Formula  Case  Theory  Remark  Result
the gas-phase abstraction Rh(C2H4)2(acac) + F → Rh(CH3C(O)CHC(CH2)O)(C2H4)2 + HF  acac: acetylacetonate  ωB97M-V//ωB97X-D3(BJ)  this method missed its lab check on activation energies  enthalpy of activation at 298 K (doublet pathway, from separated reactants) -124.4 kJ mol⁻¹
gas-phase silylation reaction SiH2I2 + SiH2Cl2 → SiHCl2SiHI2 + H2  -  PBE0-D3(BJ)//ωB97X-D3(BJ)  not checked against measurements  ΔH‡ (298 K, singlet path, vs. separated reactants) 231.4 kJ mol⁻¹
ligand-exchange pathway from TaH2Cl3 + SiH4 to TaH3Cl2 + SiH3Cl in the gas phase  -  CCSD(T)//ωB97X-D3(BJ)  not checked against measurements; its basis overbinds saddles with such heavy atoms, so the barrier is probably too low  ΔH‡ (298 K, singlet path, vs. separated reactants) 75.0 kJ mol⁻¹
the gas-phase ligand exchange SiBr(CH3)3 + Al(CH3)3 → Si(CH3)4 + Al(CH3)2Br  -  PW6B95-D3(BJ)//ωB97X-D3(BJ)  not checked against measurements  ΔH‡ (298 K, singlet path, vs. separated reactants) 79.4 kJ mol⁻¹
formation of B(CH3)2(N(CH3)2) and SiH3CH3 from B(CH3)3 and SiH3N(CH3)2 by gas-phase ligand exchange  -  PBE0-D3(BJ)//ωB97X-D3(BJ)  not checked against measurements  ΔH‡ (298 K, singlet path, vs. separated reactants) 75.3 kJ mol⁻¹
the gas-phase protolysis WO2Cl2 + (CH3)2NNH2 → WO2(CH3N(CH3)NH)Cl + HCl  -  PW6B95-D3(BJ)//ωB97X-D3(BJ)  the same calculation in ωB97M-V missed its lab check on activation energies  ΔH‡ (298 K, singlet path, vs. separated reactants) 9.4 kJ mol⁻¹
SnClI3 + HI → SnI4 + HCl (gas-phase protonolysis)  -  PBE0-D3(BJ)//ωB97X-D3(BJ)  the same calculation in ωB97M-V missed its lab check on activation energies  ΔH‡ (298 K, singlet path, vs. separated reactants) 60.0 kJ mol⁻¹
the gas-phase protolysis Al(CH3CH(CH3)O)(CH3)2 + CH3OH → Al(CH3O)(CH3)2 + CH3CH(CH3)OH  -  PW6B95-D3(BJ)//ωB97X-D3(BJ)  the same calculation in ωB97M-V missed its lab check on activation energies; the saddle lies below the separated products  ΔH‡ (298 K, singlet path, vs. separated reactants) -61.0 kJ mol⁻¹
gas-phase abstraction Ru(EtCp)(dmpd) + F → Ru(cyclo[C(CHCH3)CHCHCHCH])(dmpd) + HF  dmpd: 2,4-dimethylpentadienyl  PBE0-D3(BJ)//ωB97X-D3(BJ)  the same calculation in ωB97M-V missed its lab check on activation energies  enthalpy of activation at 298 K (doublet pathway, from separated reactants) -138.4 kJ mol⁻¹
gas-phase protolysis Nb((CH3)3CN)(N(CH3)2)3 + N2H4 → Nb((CH3)3CN)(N(CH3)2)2(NH2NH) + HN(CH3)2  -  PW6B95-D3(BJ)//ωB97X-D3(BJ)  the same calculation in ωB97M-V missed its lab check on activation energies  ΔH‡ (298 K, singlet path, vs. separated reactants) 11.4 kJ mol⁻¹
SnCl2 + CH3SH → Sn(CH3S)Cl + HCl (gas-phase protonolysis)  -  PW6B95-D3(BJ)//ωB97X-D3(BJ)  the same calculation in ωB97M-V missed its lab check on activation energies; the saddle lies below the separated products  ΔH‡ (298 K, singlet path, vs. separated reactants) 8.6 kJ mol⁻¹
ligand-exchange pathway from Ti(CH3)Cl3 + SiH2Cl2 to TiH(CH3)Cl2 + SiHCl3 in the gas phase  -  r2SCAN-D4//ωB97X-D3(BJ)  not checked against measurements  ΔH‡ (298 K, singlet path, vs. separated reactants) 115.6 kJ mol⁻¹
the gas-phase protolysis GeH2Cl2 + H2 → GeH3Cl + HCl  -  ωB97M-V//ωB97X-D3(BJ)  this method missed its lab check on activation energies  ΔH‡ (298 K, singlet path, vs. separated reactants) 206.0 kJ mol⁻¹
the gas-phase ligand exchange MoO2(acac)2 + SiH(CH3)3 → MoH(O)2(acac) + Si(CH3)3(OC(CH3)(CHC(CH3)(O)))  acac: acetylacetonate  ωB97M-V//ωB97X-D3(BJ)  not checked against measurements; part of the path wasn't followed, so the barrier may be higher  ΔH‡ (298 K, singlet path, vs. separated reactants) 128.7 kJ mol⁻¹
ligand-exchange pathway from Pt(CH3)F5 + Al(CH3)3 to Pt(CH3)2F4 + Al(CH3)2F in the gas phase  -  PBE0-D3(BJ)//ωB97X-D3(BJ)  not checked against measurements; a species has a lower, rearranged form; a lower saddle may exist; strong spin-orbit coupling is left out; a species is a high-lying triplet, not what would really form  ΔH‡(298 K) relative to separated reactants on the triplet surface -300.1 kJ mol⁻¹
WO(NH2)2Cl2 + NH3 → WO(NH2)3Cl + HCl (gas-phase protonolysis)  -  CCSD(T)//ωB97X-D3(BJ)  the same calculation in ωB97M-V missed its lab check on activation energies; its basis overbinds saddles with such heavy atoms, so the barrier is probably too low  ΔH‡ (298 K, singlet path, vs. separated reactants) 35.4 kJ mol⁻¹